Calculated properties

When AuCu3-type YSn3 is calculated with optB88-vdW, the volume is 26.3 Å³ per atom.
We ran PBEsol on HfZr3Si4 in #6 and found that its volume is 17.1 Å³ per atom.